Computed values

Formula	Space group	Case	Method	Remark	γ<sub>surf</sub> [J/m^2]
K<sub>3</sub>Pd<sub>8</sub>Hg (0001)	No. 160	alternative slab cut	DFT (r2SCAN)	-	0.7
K<sub>4</sub>Cu<sub>2</sub>Te<sub>2</sub>S (011)	No. 60	-	DFT (r2SCAN)	perhaps lowered by a distortion	0.2
MoRe2PtC2	P-6m2	(0001) surface	DFT (r2SCAN)	-	2.5
Sr8O7	Fm-3m	(100) surface	DFT (r2SCAN)	-	0.5
Nb<sub>38</sub>WO<sub>40</sub> (120)	No. 75	-	DFT (r2SCAN)	-	1.7
Zr<sub>3</sub>Ga<sub>2</sub>N<sub>2</sub> (10-14)	No. 166	-	DFT (r2SCAN)	perhaps lowered by a distortion	1.0
Pt<sub>4</sub>Al (231)	No. 87	-	DFT (r2SCAN)	-	1.6
RhTa<sub>7</sub>Nb<sub>7</sub>ReO<sub>40</sub> (010)	No. 8	-	DFT (r2SCAN)	-	1.1
Zr<sub>2</sub>Mo<sub>3</sub>C<sub>5</sub> (10-10)	No. 194	-	DFT (r2SCAN)	-	2.6
Sc<sub>4</sub>Zr<sub>2</sub>Cu<sub>8</sub>Be<sub>12</sub>Zn<sub>3</sub> (110)	No. 12	-	DFT (r2SCAN)	-	2.0
Bi<sub>4</sub>Sc<sub>3</sub>InO<sub>16</sub> (011)	No. 3	-	DFT (r2SCAN)	-	1.2
LaCo<sub>3</sub>Pt<sub>2</sub> (30-31)	No. 191	-	DFT (r2SCAN)	-	1.5
HfSnO<sub>4</sub> (100)	No. 51	-	DFT (r2SCAN)	-	1.2
NaBiTe<sub>2</sub> (10-14)	No. 166	-	r2SCAN+rVV10	-	0.3
Sm5ZrN6	P63/mmc	(10-18) surface	DFT (r2SCAN)	-	1.5
Nb<sub>6</sub>O (1-20)	No. 2	-	DFT (r2SCAN)	-	2.2
GaAl<sub>3</sub>Sb<sub>4</sub> (100)	No. 31	-	r2SCAN+rVV10	-	0.7
AgMg<sub>23</sub>Cd<sub>7</sub>GaO<sub>32</sub> (010)	No. 8	-	DFT (r2SCAN)	-	1.4
Mn<sub>4</sub>Ni<sub>5</sub>Al<sub>3</sub> (11-21)	No. 156	-	DFT (r2SCAN)	-	2.0
ZnTi<sub>3</sub>N<sub>2</sub> (20-23)	No. 194	-	DFT (r2SCAN)	-	2.0
NaBeN (11-22)	No. 194	-	DFT (r2SCAN)	-	0.8
WMo (112)	No. 65	-	DFT (r2SCAN)	-	3.5
Cd<sub>2</sub>TaNbO<sub>7</sub> (011)	No. 74	-	DFT (r2SCAN)	-	1.3
RbSiF5	Cm	(010) surface	r2SCAN+rVV10	-	0.2